First-principles data

formula & case & method & remark & result \\
\hline
isolated slab with 12 metal-atom layers built from bulk P21/c Hf0.5Zr0.5O2 in the (011) orientation & Hf and Zr in alternate planes, bare & LDA on r2SCAN+rVV10 geometries & not checked against measurements & γ_surf (mean of both faces) 1.76 J/m2; energy with respect to the bulk monoclinic (P21/c) phase 344.1 meV per cation; magnitude of the vacuum potential step across the slab 0.03 eV \\
freestanding ZrO2 membrane with (112) faces and 8 cation layers, derived from the tetragonal P42/nmc polymorph & indexed on a 3.6 × 3.6 × 5.2 Å cell, at +3% biaxial strain, bare & r2SCAN+rVV10 & not checked against measurements; it may have no barrier to the lower form; only metastable & γ_surf (mean of both faces, relative to the equally strained crystal) 1.83 J/m2; relative energy (unstrained monoclinic P21/c bulk taken as zero) 667.6 meV per cation; excess energy over the most stable geometry identified for the same slab 39 meV per cation; magnitude of the vacuum potential step across the slab 0.01 eV \\
isolated slab with 6 metal-atom layers built from bulk P21/c HfO2 in the (010) orientation & with 2 HCl taken up on each face per 26 Å² cell & LDA on r2SCAN+rVV10 geometries & not checked against measurements & γ_surf (mean of both faces, relative to the crystal and free HCl at 0 K) -0.44 J/m2; relative energy (references: bulk monoclinic P21/c and free HCl, 0 K) -121.2 meV per cation; mean HCl uptake energy per molecule, relative to the adsorbate-free film (negative if downhill) -1.788 eV \\
a free-standing (100) film of 8 cation layers cut from anatase (I41/amd) TiO2 & 2×1 cell, with 7 HF taken up on each face per 72 Å² cell & r2SCAN on r2SCAN+rVV10 geometries & not checked against measurements & γ_surf (mean of both faces, relative to the crystal and free HF at 0 K) -0.98 J/m2; mean HF uptake energy per molecule, relative to the adsorbate-free film (negative if downhill) -1.132 eV \\